Simulation summary

[r²SCAN] near-interface Si2O≡Si• center with added H in HfSiO4/Si(001), 0.6 Å from the bottom HfSiO4/Si(001) interface (interface 2), on the Si side (remark: one site in one model; a lower structure may be missing; the same calculation in HSE06 missed its lab check): Eb (positive if bound) vs. H_i at a depth of 7.9 Å in Si, at EF = Ev(Si) = 2.14 eV, binding energy Eb vs. H_i located 7.9 Å into the Si (EF at mid-gap of Si, positive = bound) = 2.61 eV, binding energy relative to interstitial H at a depth of 7.9 Å in the Si (positive if bound) with the Fermi level at the Si conduction band minimum = 2.59 eV